DFT results

the [Zn(CH₃S)(H₂O)₄]⁺ cation in water (distorted trigonal bipyramidal, singlet, ligand bound by 1 thiol S; ligand, in any protonation state: methanethiolate) was studied in B3LYP-D4/C-PCM with no outer waters, where its highest harmonic vibrational frequency equals 3829 1/cm.